DFT results

cubic GaAs, germanium atom occupying a gallium lattice site, Δμi = 0 for all elements, relative to the elemental phases by hybrid DFT (HSE06) (remark: not checked against measurements) → defect formation energy at mid-gap 1.07 eV, favoured charge state with the Fermi energy at the middle of the band gap 1 e, formation energy (charge +1, Fermi level at VBM) 0.39 eV
amorphous mixed oxide of indium, gallium and zinc in the atomic proportions 1:3:6, Ga atom (neighbours O at 1.85, 1.88, 1.92 and 2.02 Å; H at 1.85 Å; nearest metal Zn at 2.86 Å; 1.85 Å from the defect) at an O vacancy holding one H (charge 0; as H on metal; the missing O was bonded to 1 In, 1 Ga and 2 Zn; nearest metals Zn at 1.7 Å, Zn at 1.9 Å, Ga at 2.2 Å, In at 2.3 Å and Zn at 2.8 Å) by DFT (r2SCAN) (remark: a learned potential made the glass; it may ionize in a larger cell; this form is never the stable one in HSE06) → s-orbital spin population in the atom's PAW sphere 0.011 electrons, l = 1 projected spin population in the atom's PAW augmentation sphere 0.019 electrons, local d spin magnetization in the PAW sphere 0.005 electrons
H-terminated Si(111) (one H per surface Si atom), etch step (*Si)SiH2(OH) + H(g) → *Si• + SiH3(OH)(g) (H• breaking the last Si-Si back bond), computational cell spanning 1.15 nm² in the surface plane by HSE06-D3(BJ)//r2SCAN+rVV10 with a CCSD(T) cluster correction (remark: this method missed its lab check on barriers; a state may be no true minimum; no saddle was found; semilocal DFT tends to lower or remove radicals' barriers) → overall reaction barrier, taken as the greatest climb from any state to a later one on the energy profile including desorption 0.24 eV
chlorine-terminated (101) surface of α-cristobalite SiO₂ with 4.9 Cl atoms/nm², surface Si atom (bonded to 3 O and Cl; 1.9 Å below the surface's top heavy atom; one of 4 alike) by r2SCAN+rVV10 → d_min(Si–O) 1.61 Å, longest Si–O bond length 1.62 Å, Si-Cl bond distance 2.02 Å
amorphous mixed oxide of indium, gallium and zinc in the atomic proportions 1:1:4, Zn atom (bonded to 4 O; 3.70 Å from the defect) at an O vacancy (charge +2; the missing O was bonded to 1 In, 1 Ga and 1 Zn; nearest metals Ga at 1.9 Å, In at 2.1 Å, Zn at 2.3 Å, Zn at 3.2 Å and Zn at 3.3 Å) by HSE06 on r2SCAN geometries (remark: such values missed their lab check; a learned potential made the glass; includes a lasting rearrangement of the glass) → ⁶⁷Zn NMR quadrupolar coupling parameter C_Q 24.0 MHz
Ge-doped Σ5 (310)[001] symmetric tilt grain boundary of bcc Mo, one solute per 0.78 nm² of GB, occupying the Mo site that is most compressed by DFT (r2SCAN) (remark: this method missed its lab check) → segregation energy ΔE_seg from a bulk Mo substitutional site (negative if bound) 0.03 eV
I/Al₃Ta(110) adlayer system with atomic I on the Al termination, 1.4 nm² of surface per periodic cell by rev-vdW-DF2 (remark: not checked against measurements; at best metastable in rev-vdW-DF2) → mean energy of formation per adsorbate from I2(g) at 7.2 per nm² -1.33 eV
amorphous In-Ga-Zn oxide (In:Ga:Zn = 4:1:1), O atom (bonded to 2 In and 1 Zn at 2.05 to 2.12 Å), defect-free, quenched sample 4 by r2SCAN with semicore states (remark: such values missed their lab check; a learned potential made the glass) → ¹⁷O quadrupole coupling C_Q (eQV_zz/h) 4.51 MHz
C (Fd-3m), interstitial Si, neutral, 2 unpaired electrons, 1e20 defects/cm³ by PBEsol (partly with r2SCAN force constants) + T-matrix and Boltzmann transport (remark: the same calculation in r2SCAN missed its lab check; leaves out scattering by the defect's spin or reorientation; from a small supercell, whose images affect the defect strongly) → phonon thermal conductivity degradation (T = 300 K) 75 %, defect-induced thermal resistivity at room temperature 1.3 m K/kW
amorphous Ta₂O₅ with 4.7 OH/nm², reaction O-H* + Hf(NMe2)4 → O-Hf(NMe2)3* + HNMe2 (Hf(NMe2)4 = tetrakis(dimethylamido)hafnium) at a full inhibitor layer of acetylacetone (enol) (bound by Hacac + OH* → C5H7O2* + H2O; 3.1 per nm²), less one molecule per cell,, lateral cell area 1.27 nm², under 10 Pa of gas by transition-state theory on rev-vdW-DF2//r2SCAN+rVV10 (remark: not checked against measurements; one patch of a glass that a learned potential made; other bonds change too; the slab has a lower form; with estimated vibrations) → decadic logarithm of the reverse reaction rate constant, k in s⁻¹, at 250 °C 8.4, log10 of the reactive sticking probability at 250 °C 0.0
amorphous HfO₂ with 6.7 OH groups/nm², Cl atom (bonded to Si, and to Hf of the surface) of intact adsorbed SiMe3Cl, adsorbate coverage of 0.84 per nm² by r2SCAN ΔSCF on r2SCAN+rVV10 geometries (remark: not checked against measurements; one small patch, and a learned potential made the glass) → Cl 2p3/2 binding energy minus that of Cl bonded to Si in gaseous SiMe3Cl -0.66 eV, initial-state part of the Cl 2p3/2 shift (relative to Cl bonded to Si in gaseous SiMe3Cl) 0.68 eV, final-state (screening) part of the Cl 2p3/2 shift (relative to Cl bonded to Si in gaseous SiMe3Cl) -1.34 eV
Cu substituting for Ru at the Σ5 (310)[001] symmetric tilt grain boundary in RuAl with the CsCl structure, 1 solute atom per 0.84 nm² by DFT-PBEsol (remark: not checked against measurements) → Δ(2γ_int) per solute atom in the Rice-Wang model, solute at its most stable site on either fracture surface (negative = embrittling) -0.71 eV
gaseous Sc(NH2)2⁻, singlet, anion of: diamidoscandium by r2SCAN-D4//ωB97X-D3(BJ) → E(triplet) − E(singlet) 0.26 eV
the gas-phase reaction ZrCp(NEt2)3 → ZrCp(NEt2)2 + NEt2 by a collision-limit estimate on ωB97M-V//PBE0-D3(BJ) (remark: not checked against measurements) → upper-bound log10 k(p→∞) at 200 °C, with k in s⁻¹ -16.0, upper-bound log10 k(p→∞) at 300 °C, with k in s⁻¹ -9.6, upper-bound log10 k(p→∞) at 400 °C, with k in s⁻¹ -5.0
a-SiCN:H with 39 at.% H (modeled as Si₃₆N₂₂C₂₈H₅₄), one NH3 molecule by transition-state theory on r2SCAN+rVV10 (remark: not checked against measurements; the glass is a bond-switching model; uncertain by an order of magnitude or more; a real film may be far more permeable; in some cells a lower path may be missing) → log₁₀[P/(mol m⁻¹ s⁻¹ Pa⁻¹)] for the dilute gas at 200 °C, 5-cell median -18.3, log₁₀[P/(mol m⁻¹ s⁻¹ Pa⁻¹)] for the dilute gas at 400 °C, 5-cell median -17.4
V_O with 2 added H near the m-HfO₂(001)/a-SiO₂ interface, at a depth of 0.5 Å in monoclinic HfO₂ from interface 2 by DFT (r2SCAN) (remark: one site in one model; includes a wider rearrangement of the stack; a nearby site is lower; a lower state of another sort isn't counted; not checked against measurements) → −ΔE for the capture of 2 free H atoms, with q = +2 before and after capture 5.94 eV
interstitial hydrogen in amorphous indium zinc oxide (In:Zn = 1:2) by DD-PBE0 (remark: a learned potential made the glass; not checked against measurements; in r2SCAN it would probably ionise first at some sites; a larger cell would probably lower r2SCAN's barrier at some sites) → standard deviation of the easiest single hop's barrier height over sites, for H hopping from metal to metal in charge state -1 0.36 eV
C1 Nb1 (Fm3̄m), ruthenium atom occupying a carbon lattice site by DFT (r2SCAN) (remark: not checked against measurements) → solution energy of Ru relative to bulk Ru and diamond 4.85 eV
CH₃CH(CH₃)CH₃ on CsCl-type RuSi(110) terminated by both Ru and Si by optB88-vdW//rev-vdW-DF2 (remark: the same calculation in rev-vdW-DF2 missed its lab check) → E_ads (negative if bound) -0.57 eV, E_f (vs. CH₄(g), H₂(g)) 1.33 eV
gas-phase oxidative addition Rh(MeCp) + HCl → RhH(MeCp)Cl by ωB97X-D3(BJ) → Cl–H distance in the product (broken bond) 2.67 Å, Mayer's bond order for the ruptured chlorine-hydrogen bond in the reaction product 0.03, Rh–Cl internuclear separation for the product's new bond 2.26 Å, Rh-Cl Mayer BO (bond formed, product) 0.87, Rh–H internuclear separation for the product's new bond 1.55 Å, Rh-H Mayer BO (bond formed, product) 0.91
Al(CH3)2 adsorbed on Al/Ni-terminated NiAl(110) precovered with 8.5 CO per nm², 0.94 nm² cell by rev-vdW-DF2 → q_ads (Bader) 0.93 e, ΔWF on adsorption -0.58 eV, largest harmonic frequency of the adsorbed species 3014 1/cm
SiH3SiH2 adsorbed on Ru(0001) precovered with 11.8 Si per nm², 1.02 nm² cell by RPBE//rev-vdW-DF2 (remark: the same calculation in rev-vdW-DF2 missed its lab check on clean surfaces; the surface itself rearranges; the layer rearranges into a lower form than its reference; an adsorbate has partly split; an adsorbed state may be short-lived) → ΔΔE_ads vs. clean surface (positive = weaker binding) 2.92 eV
pristine (100) surface of TiN, reaction Ru(EtCp)2 → Ru(EtCp)* + EtCp* (Ru(EtCp)2 = bis(ethylcyclopentadienyl)ruthenium), cell footprint 1.16 nm² by rev-vdW-DF2//r2SCAN+rVV10 (remark: not checked against measurements) → energy change of reaction from isolated reactants to adsorbed products -1.57 eV
α-Al₂O₃, molybdenum atom occupying an aluminum lattice site by hybrid DFT (HSE06) → highest stable charge q 3 e